First-principles data

* cubic nickel monoaluminide (Pm-3m), relaxed shear on the (110) plane in the [001] direction at a fixed hydrostatic pressure of −2 GPa, stress and strain measured from equilibrium at that pressure: DFT (r2SCAN) (remark: past the first instability in r2SCAN) length of the most stretched Ni–Al bond at 21% shear strain 2.818 Å, length of the most stretched Ni–Al bond at 24.5% shear strain 2.882 Å, length of the most stretched Ni–Al bond at 28% shear strain 2.948 Å, length of the most stretched Ni–Al bond at 31.5% shear strain 3.013 Å